{"compound": "LaSc2Al3", "space_group": "P4/mmm", "method": "r²SCAN+SOC", "near-Fermi-level density of states (DOS, window half-width ≈ 0.2 eV) [states/eV per atom]": 0.488}
{"compound": "LaSc2Ga4(100) slab", "space_group": "Immm", "system": "slab thickness = 4.1 Å", "method": "hybrid DFT (HSE06)", "near-Fermi-level density of states (DOS, window half-width ≈ 0.2 eV) [states/eV per atom]": 1.007}